First-principles data

compound & theory & remark & Eth (thermochemical, 0 K) [eV] \\
\hline
gas-phase ion-pair formation e⁻ + Co(CO)2(NO)(PMe3) → Co(CO)(NO)(PMe3)⁻ + CO⁺ + e⁻ & ωB97M-V//ωB97X-D3(BJ) & not checked against measurements; spin-contaminated & 14.76 \\
gas-phase dissociative electron attachment e⁻ + NbF5(OMe2) → NbF5⁻ + Me2O & PBE0-D3(BJ)//ωB97X-D3(BJ) & not checked against measurements & -0.91 \\
electron-induced loss of a singly charged chlorine cation from gas-phase NbF3Cl2 leaving neutral NbF3Cl and 2 free electrons & CCSD(T)//ωB97X-D3(BJ) & not checked against measurements & 16.36 \\
gas-phase dissociative electron attachment e⁻ + BMe2(NiPr2) → BMe(NiPr2)⁻ + CH3 & B2GP-PLYP-D3(BJ)//ωB97X-D3(BJ) & not checked against measurements & 4.33 \\